Calculations on trigonal Ti₁₇Ta₃PtAu₁₁C₁₆ (P3̄m1) with r2SCAN yield an atomic volume of 13 Å3/atom.